First-principles data

[Boltzmann equation in PET-MAD, on a structure that the potential relaxed and DFT didn't] SnGa5KP6 (space group #156), temperature: 300: isotropic average of the lattice thermal conductivity κ_l at 300 K from MLP-based BTE calculations = 14.76 W/m-K, κ_ph at 300 K along the most thermally conductive direction, from the BTE using a machine learning potential (MLP) = 20.05 W/m-K, lowest directional lattice thermal conductivity at 300 K from the Boltzmann transport equation with a machine-learning interatomic potential = 4.16 W/m-K, ratio of maximum to minimum directional lattice thermal conductivity at 300 K from the Boltzmann transport equation with a machine learning interatomic potential = 4.82, mean phonon thermal conductivity κ_ph at 300 K for isotopically pure material (Boltzmann transport, machine-learned force field) = 15.74 W/m-K, mean relative phonon linewidth at 300 K (BTE, machine-learning potential) = 0.61 %
[Boltzmann equation in PET-MAD, on a structure that the potential relaxed and DFT didn't] InAgTeSe (space group #25), temperature: 300: isotropic average of the lattice thermal conductivity κ_l at 300 K from MLP-based BTE calculations = 1.73 W/m-K, κ_ph at 300 K along the most thermally conductive direction, from the BTE using a machine learning potential (MLP) = 1.92 W/m-K, lowest directional lattice thermal conductivity at 300 K from the Boltzmann transport equation with a machine-learning interatomic potential = 1.44 W/m-K, ratio of maximum to minimum directional lattice thermal conductivity at 300 K from the Boltzmann transport equation with a machine learning interatomic potential = 1.34, mean phonon thermal conductivity κ_ph at 300 K for isotopically pure material (Boltzmann transport, machine-learned force field) = 1.74 W/m-K, mean relative phonon linewidth at 300 K (BTE, machine-learning potential) = 4.54 %
[Boltzmann equation in PET-OMat, on a structure that the potential relaxed and DFT didn't] LuVB2O6 (space group #148), temperature: 300, grain: 50 (remark: without scattering by spins): isotropic average of the lattice thermal conductivity κ_l at 300 K from MLP-based BTE calculations = 8.61 W/m-K, κ_ph at 300 K along the most thermally conductive direction, from the BTE using a machine learning potential (MLP) = 8.78 W/m-K, lowest directional lattice thermal conductivity at 300 K from the Boltzmann transport equation with a machine-learning interatomic potential = 8.26 W/m-K, ratio of maximum to minimum directional lattice thermal conductivity at 300 K from the Boltzmann transport equation with a machine learning interatomic potential = 1.06, mean phonon thermal conductivity κ_ph at 300 K for isotopically pure material (Boltzmann transport, machine-learned force field) = 8.69 W/m-K, κ_L along a at 300 K (MLIP, BTE) = 8.78 W/m-K
[Boltzmann equation in PET-MAD, on a structure that the potential relaxed and DFT didn't] SnPtTh (space group #216), temperature: 300: isotropic average of the lattice thermal conductivity κ_l at 300 K from MLP-based BTE calculations = 3.34 W/m-K, κ_ph at 300 K along the most thermally conductive direction, from the BTE using a machine learning potential (MLP) = 3.34 W/m-K, lowest directional lattice thermal conductivity at 300 K from the Boltzmann transport equation with a machine-learning interatomic potential = 3.34 W/m-K, ratio of maximum to minimum directional lattice thermal conductivity at 300 K from the Boltzmann transport equation with a machine learning interatomic potential = 1.00, mean phonon thermal conductivity κ_ph at 300 K for isotopically pure material (Boltzmann transport, machine-learned force field) = 3.38 W/m-K, mean relative phonon linewidth at 300 K (BTE, machine-learning potential) = 1.30 %
[Boltzmann equation in PET-MAD, on a structure that the potential relaxed and DFT didn't] Rh2MgO4 (space group #227), temperature: 300: isotropic average of the lattice thermal conductivity κ_l at 300 K from MLP-based BTE calculations = 52.53 W/m-K, κ_ph at 300 K along the most thermally conductive direction, from the BTE using a machine learning potential (MLP) = 52.53 W/m-K, lowest directional lattice thermal conductivity at 300 K from the Boltzmann transport equation with a machine-learning interatomic potential = 52.53 W/m-K, ratio of maximum to minimum directional lattice thermal conductivity at 300 K from the Boltzmann transport equation with a machine learning interatomic potential = 1.00, mean phonon thermal conductivity κ_ph at 300 K for isotopically pure material (Boltzmann transport, machine-learned force field) = 52.80 W/m-K, mean relative phonon linewidth at 300 K (BTE, machine-learning potential) = 0.54 %
[Boltzmann equation in PET-MAD, on a structure that the potential relaxed and DFT didn't] AlHg2CsTe4 (space group #152), temperature: 300: isotropic average of the lattice thermal conductivity κ_l at 300 K from MLP-based BTE calculations = 0.25 W/m-K, κ_ph at 300 K along the most thermally conductive direction, from the BTE using a machine learning potential (MLP) = 0.30 W/m-K, lowest directional lattice thermal conductivity at 300 K from the Boltzmann transport equation with a machine-learning interatomic potential = 0.15 W/m-K, ratio of maximum to minimum directional lattice thermal conductivity at 300 K from the Boltzmann transport equation with a machine learning interatomic potential = 1.94, mean phonon thermal conductivity κ_ph at 300 K for isotopically pure material (Boltzmann transport, machine-learned force field) = 0.25 W/m-K, mean relative phonon linewidth at 300 K (BTE, machine-learning potential) = 5.00 %
[Boltzmann equation in PET-MAD, on a structure that the potential relaxed and DFT didn't] Sr4PbO5 (space group I4), temperature: 300: isotropic average of the lattice thermal conductivity κ_l at 300 K from MLP-based BTE calculations = 1.91 W/m-K, κ_ph at 300 K along the most thermally conductive direction, from the BTE using a machine learning potential (MLP) = 2.01 W/m-K, lowest directional lattice thermal conductivity at 300 K from the Boltzmann transport equation with a machine-learning interatomic potential = 1.86 W/m-K, ratio of maximum to minimum directional lattice thermal conductivity at 300 K from the Boltzmann transport equation with a machine learning interatomic potential = 1.08, mean phonon thermal conductivity κ_ph at 300 K for isotopically pure material (Boltzmann transport, machine-learned force field) = 1.91 W/m-K, mean relative phonon linewidth at 300 K (BTE, machine-learning potential) = 7.11 %
[Boltzmann equation in PET-MAD, on a structure that the potential relaxed and DFT didn't] SnAl3KP4 (space group #156), temperature: 300: isotropic average of the lattice thermal conductivity κ_l at 300 K from MLP-based BTE calculations = 10.02 W/m-K, κ_ph at 300 K along the most thermally conductive direction, from the BTE using a machine learning potential (MLP) = 13.88 W/m-K, lowest directional lattice thermal conductivity at 300 K from the Boltzmann transport equation with a machine-learning interatomic potential = 2.28 W/m-K, ratio of maximum to minimum directional lattice thermal conductivity at 300 K from the Boltzmann transport equation with a machine learning interatomic potential = 6.08, mean phonon thermal conductivity κ_ph at 300 K for isotopically pure material (Boltzmann transport, machine-learned force field) = 10.23 W/m-K, mean relative phonon linewidth at 300 K (BTE, machine-learning potential) = 0.66 %